Calculated properties

At the RPBE on r²SCAN+rVV10 geometries level, a polar Pca2_1 Hf0.5Zr0.5O2(001) slab between the Ti faces of two TiN(111) electrodes shorted together (8 cation planes thick, ordered alloy, rock-salt TiN strained to fit the film, abrupt single-domain model, polarization counted from cubic fluorite, with Ti in place of all the outermost cations at its top interface) (remark: not checked against measurements) shows an energy difference between polarization states (up minus down) of -0.31 J m-2.
According to r²SCAN ΔSCF, an As_N-O_N pair in wurtzite GaN in P63mc (charge +1, atom: O with 4 Ga at 2.00 to 2.03 Å, part of the defect) (remark: such values missed their lab check) has an O 1s core-level shift with respect to O_N in the +1 charge state of -0.09 eV, an O 1s BE shift due to initial-state effects, relative to the O-on-N defect at q = +1 of -0.05 eV and a final-state relaxation contribution to the O 1s BE shift (reference: O on the N sublattice at charge +1) of -0.04 eV.
According to ωB97M-V/SMD//B3LYP-D4, the second transition state in the aqueous oxidation of the Si-Si bond of Si(SiH3)(CH3)(OH)-SiH3 (a cluster model of silicon with carbon) by H2O2 (3 further explicit waters, etchant at 1 mol/L, multistep oxidation; at this point: Si-O forms, Si-Si breaks, O-O breaks and 2 H transfers) has a Wiberg bond index (WBI) for the Si-Si bond to the departing group of 0.73, an intrinsic atomic orbital (IAO) charge on the Si center of 1.13 e and a leaving Si atom charge (IAO) of 0.29 e.
At the DFT (PBEsol) level, randomly placed Al vacancies in RhAl in Pm-3m (Al-site fraction 12%, overall site fraction 6.1/100) shows a Fermi-level DOS per atom of 0.25 states/(eV atom).
According to ωB97M-V//ωB97X-D3(BJ), the gas-phase reaction SiCl(CH3)3 + cyclo[NHSiH2NHSiH2] → Si(CH3)3(cyclo[NSiH2NHSiH2]) + HCl (second reactant: a molecular model of a silazane ring of two Si; surface modeled: silicon nitride) (remark: not checked against measurements; a structure keeps a stray imaginary mode) has a reaction enthalpy ΔH_r (298 K) of 28.1 kJ mol⁻¹, a Gibbs free energy change for the reaction at 100 °C and 1 bar of 29.7 kJ mol⁻¹, a Gibbs free energy change for the reaction at 200 °C and 1 bar of 31.0 kJ mol⁻¹, a Gibbs free energy change for the reaction at 300 °C and 1 bar of 32.3 kJ mol⁻¹ and a Gibbs free energy change for the reaction at 400 °C and 1 bar of 33.7 kJ mol⁻¹.
According to ωB97X-D3(BJ), gaseous Mo(EtCp)(CO)2 (name: dicarbonyl(ethylcyclopentadienyl)molybdenum) has a shortest Mo–C bond length (central atom to ligand) of 1.964 Å, a maximum centre-to-ligand Mo–C distance of 2.361 Å, a C–Mo–C angle of 81 degrees, a smallest C-Mo-EtCp angle of 121 degrees and a largest C-Mo-EtCp angle of 122 degrees.
According to ωB97M-V/SMD//B3LYP-D4, the aqueous cleavage of the Si-C bond of Si(OH)3-CH2Cl (a cluster model of a low-k film, as made or after a plasma) by acid hydrolysis with H3O⁺ (microsolvated by 3 additional H2O, c(etchant) = 1 mol/L, direct path without an adduct) (remark: this method missed its lab check; probably too high, as the hydronium must stay beside the bond) has a gas-phase electronic energy component of the Gibbs free energy of activation at 25 °C of 116.2 kJ mol⁻¹, a contribution of implicit solvation to the free energy of activation at 25 °C of 14.8 kJ mol⁻¹, a zero-point energy contribution to the Gibbs free energy of activation at 25 °C of 4.6 kJ mol⁻¹, a thermal enthalpy contribution to the Gibbs free energy of activation at 25 °C of -5.9 kJ mol⁻¹ and an entropic component of the activation free energy (−TΔS, 25 °C) of 66.1 kJ mol⁻¹.
At the PBE0-D3(BJ) on r²SCAN+rVV10 geometries level, the reaction Si-C + NH3 → Si-NH2 + H-C of one molecule with one Si-C bond in hydrogenated amorphous silicon carbonitride (a-SiCN:H, 39 at.% H, Si36N22C28H54 cell) (scissile bond of 1.92 Å chosen to give a low-energy transition structure, attacked Si center bearing 2 N and 2 C, departing C bearing 1 H and 3 Si, angled 93°, 102° and 146° from that bond) (remark: barely checked against measurements; the glass is a bond-switching model; probably about 0.2 eV too low, to judge by coupled cluster on molecules) shows a saddle-point energy (isolated molecule + pristine glass taken as zero) of 0.72 eV and an E_act with respect to the molecule's most favorable state next to the bond of 1.16 eV.
At the CCSD(T)//ωB97X-D3(BJ) level, the gas-phase dissociation W(CO)2(NH3) → W(CO)2 + NH3 (remark: not checked against measurements) shows a ΔE_diss(0 K) of 1.49 eV.
According to PBE0-D3(BJ)//ωB97X-D3(BJ), the gas-phase dissociation ZrPhCl3 → ZrCl3 + Ph (remark: not checked against measurements) has a ΔE_diss(0 K) of 3.36 eV.
At the RPBE on rescaled PBEsol geometries level, a free-standing 0.8 nm thick (110) film of CoAl in Pm-3m (4 atomic layers, with 8.9 H atoms/nm² adsorbed in an ordered layer on the top face) (remark: this method missed its lab check on elements' work functions) shows an average work function of the top and bottom surfaces of 4.62 eV.
At the rev-vdW-DF2 level, the reaction Ni(CO)3* → Ni(CO)2* + CO* on Ni/Si-terminated NiSi(010) (axes b < a < c) (remark: this method missed its lab check) shows an E_TS − E_IS, with the adsorbed reactant as initial state of 0.14 eV.
At the RPBE level, an O vacancy near the interface of amorphous HfO2 on amorphous In2O3 (5.4 Å into the amorphous HfO2 from interface 1, total charge 0, reaction: the O vacancy + H2 → 2 H on its cations) (remark: one path at one site in one model; may include a change elsewhere in the stack; not checked against measurements) shows an E_FS relative to neutral site + H2(g) of -0.45 eV.
At the HSE06+rVV10 on r²SCAN+rVV10 geometries level, single K atom on freestanding graphene with an alternating N/O-substituted divacancy of 4 rim atoms (remark: not checked against measurements; the top is a crossing of two electronic states) shows an activation energy for penetration of the sheet from the site where it lands of 4.16 eV.
At the r²SCAN+rVV10 level, wurtzite GaN with Zn on 16.7% of the cation sites and Hf on 16.7% of the cation sites ((0001) film at -2% biaxial strain, one quasi-random Ga32Zn8Hf8N48 cell) shows a mean Ga charge state from Bader partitioning, positive for electron loss of 1.66 e, a mean Zn charge state from Bader partitioning, positive for electron loss of 1.11 e, a mean Hf charge state from Bader partitioning, positive for electron loss of 2.32 e and a mean N charge state from Bader partitioning, positive for electron loss of -1.68 e.
According to r2SCAN meta-GGA, H trapped at a vacancy of Ti in TiN in Fm-3m (H neighboring 1 N, incl. Ti vacancy formation, μ_H from H2(g), μ_Ti from pure Ti) (remark: not checked against measurements) has a solution energy E_sol excluding zero-point energy of 3.65 eV and a dissolution energy including zero-point vibrational energy of 3.80 eV.
At the r2SCAN meta-GGA level, a free-standing 1.19 nm thick (111) film of W in Im-3m (13-layer slab) (remark: this method missed its lab check on elements' work functions) shows a workfunction ϕ of 4.16 eV.
At the PBE0-D3(BJ)//ωB97X-D3(BJ) level, the gas-phase ion-pair formation e⁻ + CF3CF=CHF → CF3CCHF⁺ (rearranged) + F⁻ + e⁻ (parent molecule: (Z)-1,2,3,3,3-pentafluoropropene) (remark: not checked against measurements) shows a thermodynamic threshold (T = 0 K) of 9.55 eV.
According to harmonic transition-state theory on r²SCAN+rVV10//rev-vdW-DF2, the reaction CF2O* → CFO* + F* on Rh(111) (remark: the same calculation in rev-vdW-DF2 missed its lab check on barriers; no saddle was found on the path; the slab's lower magnetic state isn't used) has a log10 of the rate constant of the forward reaction in s⁻¹ at 200 °C of 12.2, a log10 of the rate constant of the forward reaction in s⁻¹ at 300 °C of 12.5, a log10 of the rate constant of the forward reaction in s⁻¹ at 400 °C of 12.8, a log10 of the reverse rate constant in s⁻¹ at 300 °C, per site at unit coverages of 6.1 and a base-10 logarithm of the reactive sticking coefficient at 300 °C of 0.0.
According to r2SCAN meta-GGA, PtAl2 in Fm-3m (fluorite lattice, pulled along [111], free to deform laterally and in shear) (remark: this method missed its lab check; in r2SCAN an instability sets in before the peak) has an ideal strength in tension (first peak of the true stress vs. strain curve) of 18.6 GPa and a ratio of theoretical strength to Young's modulus (σ_th/E) of 0.138.
According to transition-state theory on rev-vdW-DF2//r²SCAN+rVV10, the reaction [C5H5N]* + Ru(PhEt)(Et-chd) → [C5H5N]Ru(PhEt)* + Et-chd (Ru(PhEt)(Et-chd) = (1-ethyl-1,4-cyclohexadiene)(ethylbenzene)ruthenium) at a full inhibitor layer of pyridine (bound by pyridine → pyridine*; 2.5 per nm²), less one molecule per cell, on clean ruthenium (0001) surface (cell footprint 1.57 nm², gas pressure set to 10 Pa) (remark: not checked against measurements; a spectator ligand has slipped on or left its metal; from a constrained structure, not a true saddle; its electronic state is in doubt; with estimated vibrations) has a log10 of the site-normalized net reaction rate in s⁻¹ at 150 °C, with competing channels neglected of -13.7, a log10 of the site-normalized net reaction rate in s⁻¹ at 250 °C, with competing channels neglected of -10.3 and a log10 of the site-normalized net reaction rate in s⁻¹ at 350 °C, with competing channels neglected of -8.9.
At the PBE0-D3(BJ)//ωB97X-D3(BJ) level, the gas-phase dissociation SOCl → SCl + O (remark: not checked against measurements) shows a ΔE_diss(0 K) of 4.80 eV.
According to ωB97M(2)//PBE0-D3(BJ), the gas-phase reaction Al(iBu)3 → Al(iBu)2 + iBu (remark: not checked against measurements) has a ΔH_diss(298 K) of the bond of 337.7 kJ mol⁻¹.
According to scalar-relativistic MP2, an isolated neutral Ru–Cs atom pair (most stable electronic state found, E = 0 for the dissociated atoms) (remark: not checked against measurements) has a V(r = 1.4 Å) of 45.48 eV, a V(r = 1.5 Å) of 28.57 eV, a V(r = 1.6 Å) of 17.19 eV, a V(r = 1.8 Å) of 4.940 eV, a V(r = 2 Å) of 0.531 eV and a V(r = 2.2 Å) of -1.386 eV.
At the r²SCAN+rVV10 level, the band of the antisymmetric deformation of GeH3 bonded to Si (4 modes per cell) at the reacting site after the step Ge2H6(g) → GeH3* + GeH3* (at the two atoms of one dimer (bare Si and bare Si)) on otherwise H-covered Si(001)-2×1 (2.4 nm² cell) (remark: the product may have lower forms) shows a harmonic vibrational frequency of the band's lowest mode of 875 1/cm and an ω_harm (highest mode of the band) of 880 1/cm.
According to r2SCAN meta-GGA, a Zn atom (neighbours O at 1.93, 1.97 and 1.99 Å; H at 1.80 Å; nearest metal Zn at 2.98 Å; 1.8 Å from the defect) at an O vacancy holding two H (charge +1; as two H on metals; the missing O was bonded to 2 Ga and 1 Zn; nearest metals Ga at 2.0 Å, Zn at 2.0 Å, Ga at 2.4 Å, Zn at 3.1 Å and Ga at 3.2 Å) in amorphous gallium zinc oxide with an atomic Ga:Zn ratio of 1:1 (remark: a learned potential made the glass; the structure isn't a minimum in HSE06; this form is never the stable one in HSE06) has a spin-up minus spin-down s-electron count in the atomic PAW sphere of 0.028 electrons, an atomic p spin population (PAW sphere) of 0.034 electrons and a d contribution to the atomic spin moment inside the PAW sphere of 0.021 electrons.
According to harmonic transition-state theory on rev-vdW-DF2, SiHF2(a) → SiHF(a) + F(a) on the Si-terminated (112) face of the tetragonal polymorph of WSi2 (remark: this method missed its lab check on barriers; the surface itself rearranges; no saddle, as the path falls straight to the products) has a log10 of the rate constant of the forward reaction in s⁻¹ at 200 °C of 9.0, a log10 of the rate constant of the forward reaction in s⁻¹ at 300 °C of 9.4, a log10 of the rate constant of the forward reaction in s⁻¹ at 400 °C of 9.8 and a log10 of the reverse rate constant in s⁻¹ at 300 °C, per site at unit coverages of 7.6.
At the optB88-vdW//rev-vdW-DF2 level, *MoCl5 → *MoCl4 + *Cl on Mo(110) predosed with silicon to 10.7 atoms nm⁻² (1.12 nm² surface supercell) (remark: the same calculation in rev-vdW-DF2 missed its lab check on clean surfaces' barriers; no saddle, as the path falls straight to the products) shows a barrier along the proposed path, relative to the gas-phase reactant of -2.53 eV.
At the RPBE//rev-vdW-DF2 level, the reaction ring-C6* → chain-C6* on Si-terminated C54-TiSi2(111) (chain-C6: a chain of bare carbon atoms, ring-C6: a ring of bare carbon atoms) (remark: not checked against measurements; the surface itself rearranges) shows a reaction energy E_rxn, non-interacting separate adsorbates of -0.87 eV.
At the r²SCAN+rVV10 level, Ti(OMe)4 adsorbed on bare cubic TaN(100), distorted (molecularly adsorbed at 0.65 per nm²) (remark: this method missed its lab check; the thin slab distorts; counts from the monomer, though the vapour can be largely dimers; the surface is metastable, as it has a lower form) shows an energy of adsorption, negative when adsorption is favorable of -5.31 eV.
According to r²SCAN on r²SCAN+rVV10 geometries, a C atom (in C10H8Co; bonded to 2 C and Co, and to 2 Ru of the surface; one of 2 alike) of reacted CoCp2 (split into C10H8Co (on Ru) and 2 × H (on Ru)) on RuAl(110) (clean surface) (surface concentration Γ = 1.00 nm⁻²) (remark: other products may be lower) has a Bader charge on C in the ground state of -0.30 e, a C Bader charge (core-hole state, incl. hole charge) of -1.06 e and a gain in QTAIM electron population of the adsorbate due to the core hole (exaggerates the charge transfer) of 0.91.
At the r²SCAN+rVV10 level, pseudomorphic platinum on silver (110) (film thickness of 2 monolayers) (remark: two layers have merged into one denser, buckled layer) shows a vacuum level relative to the Fermi level of 5.73 eV, a shortest bond from the contact layer to a substrate Ag atom of 2.80 Å, an average Bader charge of the first-layer atoms of -0.14 e, an absolute Hirshfeld spin moment per atom of the top layer of 0.00 Bohr magnetons and a surface-layer d-band centre with respect to the Fermi level of -2.50 eV.